| Crystal | Symmetry | Case | Theory | Remark | Lowest optical phonon at the zone centre (negative if imaginary) [cm⁻¹] |
|---|---|---|---|---|---|
| NiFePBr | - | nanosheet, in-plane uniaxial ε = +1.6%, ⊥ shortest lattice translation | PBEsol | - | 92.11 |
| CdZnSeTe | P3m1, trigonal | under biaxial strain of -0.5% in the (0001) plane | PBE | - | -29.87 |
| MgScS2I | I-4m2 | - | PBE | doubtful | 59.45 |
| TiMo | Cmmm | +1.2% shear strain between [100] and [010] | PET-MAD-S 1.6 (machine-learned potential) | - | 171.1 |